Calculated properties

compound, symmetry, method, result
PaSe₂S, "P2₁/m, no. 11", hybrid DFT (HSE06), calculated bandgap energy 0.00 eV
BiNi₂Sc₅, "I4/mcm, no. 140", DFT (r2SCAN), B_0 56 GPa